ordered Ta0.5Nb0.5B2 (space group No. 65) by r2SCAN+SOC -> volume 9.2 Å³ per atom
ZnGaAlS4 (space group No. 82), under 2 GPa by DFT (r2SCAN) -> reciprocal of the direction-averaged inverse hole effective mass 0.538 mₑ
RbSc5Te4Se4 (space group Cm), +3.6% biaxial strain in the (001) plane, other dimensions held by hybrid DFT (HSE06) -> theoretical electronic band gap 1.60 eV
MgSnH6 (space group No. 148) by SevenNet-0 (machine-learned potential) -> E_f 0.11 eV/atom